First-principles data

Within PBEsol, Sn5SSe4(1 0 0) (space group C2/m) (12.1 Å thick film) (remark: doubtful: the cells may differ in a second way, such as a distortion that only some of them made, so their differences needn't come from the stated change) is found to have an ionization potential of 4.77 eV.

A sheet of Sn4GeSe10 (space group C2/m) (1 layer) was studied in LDA, where its ionization potential equals 5.99 eV.

LiBi3O4At2(1 1 0) (space group Amm2) (7.9 Å thick film) was studied in PBEsol, where its ionization potential equals 4.42 eV.

A (010) surface slab of AcLaS4 (actinium lanthanum sulfide) (thickness: approx. 8 Å, indexing: ordered cell) was studied in HSE06, where its ionization potential equals 4.93 eV.

Within LDA, barium zincate(1 0 0) (space group Pna2_1) (6.3 Å thick film) is found to have an ionization potential of 3.57 eV.

A free-standing 2D crystal of ScSiSe3 (space group R-3) (thickness 1 layer) was studied in r²SCAN+D3(BJ), where its ionization potential equals 6.49 eV.

Within mTASK, the (100) surface of BaAgBi (space group P4/nmm) (12.4 Å film) is found to have an ionization potential of 2.65 eV.

Within HSE06, the (010) surface of Ag2HgGeSe3Te (space group Cm) (4.2 Å film) is found to have an ionization potential of 6.21 eV.

Within r²SCAN, a sheet of Ca2PbBr6 is found to have an ionization potential of 7.36 eV.

Within HSE06, the (1 1 0) facet of SrMg2Bi2 intermetallic (space group C2/m) (9.0 Å thick film) is found to have an ionization potential of 4.60 eV.

Within HSE06, the (110) surface of Sc3MoN4 (space group P2/c) (7.9 Å film) is found to have an ionization potential of 2.81 eV.

Within HSEsol+SOC, the (100) surface of AuAsO4 (space group I-4) (15.1 Å film) is found to have an ionization potential of 9.05 eV.

Pb4SSeTe2(0 1 0) (space group Cm) (11.0 Å thick film) was studied in vdW-DF3-opt1, where its ionization potential equals 4.81 eV.

The (11-20) surface of BaCuSb (space group P63/mmc) (6.8 Å film) was studied in PBEsol, where its ionization potential equals 3.53 eV.

The (100) surface of KCaBrI2 (space group P21/m) (17.5 Å film) was studied in HISS+SOC, where its ionization potential equals 7.15 eV.

A free-standing 2D crystal of α-titanium trichloride (thickness 1 layer) was studied in r²SCAN+D3(BJ), where its ionization potential equals 5.67 eV.